WC gives LaMo<sub>2</sub>Si<sub>2</sub>C (space group P4/mmm, #123) (+2.4% uniaxial strain along [110]) a density of states within about 0.2 eV of the Fermi energy of 0.476 states/eV per atom.

hybrid DFT (HSE06) predicts that Hf<sub>2</sub>Al (space group P-62m, #189) has a density of states within about 0.2 eV of the Fermi energy of 0.344 states/eV per atom, a G<sub>VRH</sub> of 78.58 GPa, a Young's modulus (Voigt–Reuss–Hill average) of 191.3 GPa, an elastic modulus C<sub>11</sub> of 197.7 GPa, an elastic modulus C<sub>12</sub> of 51.24 GPa and an elastic modulus C<sub>13</sub> of 79.09 GPa.

DFT (LDA) gives Ba<sub>2</sub>As (space group I4/mmm, #139) (+1.5% biaxial strain in the (100) plane) a density of states within about 0.2 eV of the Fermi energy of 0.639 states/eV per atom.

hybrid DFT (HSE06) predicts that Pd<sub>2</sub>In<sub>3</sub> (space group P-3m1, #164) (-2% uniaxial strain along [11-20]) has a density of states within about 0.2 eV of the Fermi energy of 0.235 states/eV per atom and an axial stress under uniaxial loading (tensile positive) of -2.119 GPa.

DFT (PBEsol) predicts that SrN<sub>3</sub>F (space group P2<sub>1</sub>/m, #11) has a formation energy of -1.34 eV per atom.

DFT (r2SCAN) gives Lu<sub>6</sub>WO<sub>12</sub> (space group R-3, #148) a formation energy of -3.60 eV per atom.

DFT (PBEsol) predicts that Fe<sub>2</sub>Cu<sub>3</sub> (space group I4/mmm, #139) has a density of states within about 0.2 eV of the Fermi energy of 0.786 states/eV per atom, a spin polarisation near the Fermi level of -51.04 %, a G<sub>VRH</sub> of 65.63 GPa, a Young's modulus (Voigt–Reuss–Hill average) of 174.5 GPa, an elastic modulus C<sub>11</sub> of 283.8 GPa and an elastic modulus C<sub>12</sub> of 64.52 GPa.

SCAN gives Zr<sub>2</sub>SiGeTeSe (space group Pmm2, #25) (remark: doubtful: it includes the strain energy of another functional's geometry) a mixing energy relative to Zr<sub>2</sub>Si<sub>2</sub>TeSe and Zr<sub>2</sub>Ge<sub>2</sub>TeSe in the P4mm structure of 7.276 meV atom⁻¹.

hybrid DFT (HSE06) gives SrRu2GeAs (space group I4mm) (+1% biaxial strain in the (001) plane) (remark: without LO-TO splitting) a highest-frequency Γ mode without LO–TO splitting of 280 cm-1.

DFT (PBEsol) predicts that Ba<sub>2</sub>Ag<sub>2</sub>AsSb (space group P-6m2, #187) has a G<sub>VRH</sub> of 29.47 GPa, a Young's modulus (Voigt–Reuss–Hill average) of 73.46 GPa, an elastic modulus C<sub>11</sub> of 108.4 GPa, an elastic modulus C<sub>12</sub> of 39.26 GPa, an elastic modulus C<sub>13</sub> of 26.50 GPa and an elastic modulus C<sub>33</sub> of 58.05 GPa.

hybrid DFT (HSE06) predicts that TiCoSi (space group P4/nmm, #129) (at 15 GPa) has a calculated energy band gap of 0.00 eV.

DFT (r2SCAN) gives Al2BAs3 (space group I-4m2) (at 2 GPa) a volume of 19.3 Å3/atom.

DFT (r2SCAN) predicts that Hf3TaC4 (space group I4/mmm) has a phonon-limited basal-plane resistivity at room temperature of 15.89 μΩ cm, a c-axis ρ<sub>e</sub>-ph at room temperature of 13.86 μΩ cm, a λ of 0.404 and a 300 K electron mean free path of 10.14 nm.

rVV10 predicts that antimony tribromide (space group P-1, #2) has a cell length a of 6.758 Å, a lattice constant b of 7.055 Å, a lattice parameter c of 7.059 Å, a mass density of 4.386 g/cc, a mean nearest-neighbor separation of 2.788 Å and a min. Br–1NN distance of 2.782 Å. As measured, SbBr3 (phase not stated) has a density of 4.35 g/cm³ (298 K).

DFT (r2SCAN) predicts that ZnAlBO<sub>4</sub> (space group I-4, #82) (-0.8% biaxial strain in the (001) plane) has a volume of 10.0 Å3/atom.

B3PW91 gives MgCuAgHfTe<sub>4</sub> (space group I-4, #82) (remark: doubtful: it includes the strain energy of another functional's geometry) a mixing energy relative to MgCu<sub>2</sub>HfTe<sub>4</sub> and MgAg<sub>2</sub>HfTe<sub>4</sub> in the I-42m structure of -1.290 meV atom⁻¹.

DFT (PBEsol) gives Mg3CdS4 (space group Cmmm) a volume of 18.0 Å3/atom.

r2SCAN+D3(BJ) predicts that Hg<sub>6</sub>Se<sub>5</sub>S (space group C2, #5) has an average distance between Se and its 2 nearest neighbours of 2.513 Å and an average distance between S and its 2 nearest neighbours of 2.399 Å.

r2SCAN+D3(BJ) predicts that TlSiS<sub>3</sub> (space group P-31m, #162) (+1.5% biaxial strain in the (0001) plane) has a calculated energy band gap of 0.40 eV.

DFT (r2SCAN) gives Mn<sub>3</sub>Ga (space group Fm-3m, #225) (remark: not the ground state) a lowest zone-center optical phonon frequency (negative if imaginary) of 162.8 cm-1.

DFT (PBEsol) predicts that Y4Sc2WO12 (space group P1) (remark: doubtful) has a direction-averaged hole mass m<sub>h</sub> (harmonic mean) of 2.689 m_0.

MACE-MPA-0 (machine-learned potential) predicts that Ga2Si2O7 (space group Fd-3m) (on the lattice of In2Si2O7) (remark: without LO-TO splitting) has a highest-frequency Γ mode without LO–TO splitting of 766 cm-1.

DFT (PBEsol) predicts that ordered Cs1.5Rb0.5LiP (space group Pm) has a volume of 33.0 Å3/atom.

MS1 predicts that RbPBr<sub>6</sub> (space group C2/m, #12) (+3% biaxial strain in the (001) plane) has a strain energy of 1.176 meV atom⁻¹ and an average in-plane stress (σ<sub>xx</sub> + σ<sub>yy</sub>)/2 (tensile > 0) of 0.207 GPa.